Simulation summary

| Crystal | Space group | System | experiment | Functional | Remark | Result |
|---|---|---|---|---|---|---|
| FeAl3 (iron trialuminide) | P42/mnm, No. 136 | - | FeAl3 (C2/m): formation enthalpy = -25 kcal/mol (298 K) | r²SCAN-L | doubtful: it includes the strain energy of another functional's geometry | E_f -0.3 eV atom⁻¹ |
| Al5InGa6O18 | P1 | - | - | DFT-r2SCAN | - | threshold energy for strong absorption (10 per micrometer) 4.963 eV; optical reflectance for 589 nm light 7.086 %; index of refraction at 589 nm 1.726; extinction coefficient κ (λ = 589 nm) 0.000; index of refraction at 193 nm 1.846; extinction coefficient κ (λ = 193 nm) 0.383 |
| BeZn6S4Te3 | Cm, No. 8 | - | - | DFT-r2SCAN | - | unit-cell parameter a 28.39 Å; length of lattice vector b 3.992 Å; unit-cell edge length c 5.618 Å |
| Ag2FeSnS4 | Pmn21 | - | - | DFT-HSE06 | not the ground state | largest atomic spin magnetic moment 3.441 μ_B |
| LiFePb2O6 (0 1 0) surface | C2/c, No. 15 | 7.9 Å thick layer | - | DFT-PBEsol | not the ground state | vacuum work function 5.0 eV |
| Zr4IrPt3Ga2Al2 | Imm2, No. 44 | - | - | DFT-r2SCAN | - | near-Fermi-level density of states (DOS, window half-width ≈ 0.4 eV) 0.651 states/eV per atom |
| Pb3CdS2Se2 (11-20) surface | R-3m, No. 166 | 10.4 Å thick layer | - | DFT-PBEsol | - | ionization potential (IP) 4.7 eV |
| ordered CaCd0.75Hg0.25Ge | I-42m, No. 121 | - | - | PET-OMat-S (machine-learned potential) | - | E_f -0.4 eV atom⁻¹ |
| ordered CdSe0.4Te0.6 (1 0 0) surface | Imm2, No. 44 | 6.7 Å thick layer | - | PBEsol+D3(BJ) | - | CBM depth below vacuum 3.8 eV |
| TiZr8 | P6/mmm | - | - | BLYP | - | near-Fermi-level density of states (DOS, window half-width ≈ 0.4 eV) 1.189 states/eV per atom |
| RbSbS2 | P-1, No. 2 | chlorine substitutional on sulfur (site 1 of 4), 1 out of 16 | - | DFT-PBEsol | doubtful | theoretical largest eigenvalue gap in the neighborhood of the Fermi level 0.867 eV |
| HgZn2S3 | R3m, No. 160 | aluminum substitutional on zinc (site 1 of 2), 1 out of 8 | - | MACE-MPA-0+D3(BJ) (machine-learned potential) | - | ΔE_sub -0.5 eV |
| Ag4CuIn (1 1 0) surface | P4/mmm, No. 123 | 6.3 Å thick layer | - | DFT-PBEsol | - | surface energy 1.0 J/m^2 |
| ordered GaSe0.5S0.5 | P2/m, No. 10 | nanosheet, 1-layer slab | - | r²SCAN+D3(BJ) | - | ionization potential (IP) 6.2 eV |
| MgSc3Ni2 | P4/mmm | - | - | DFT-HSE06 | - | near-Fermi-level density of states (DOS, window half-width ≈ 0.4 eV) 0.545 states/eV per atom |
| Sn2Si4CGe5 | R3, No. 146 | - | - | DFT-HSE06 | - | near-Fermi-level density of states (DOS, window half-width ≈ 0.4 eV) 0.041 states/eV per atom |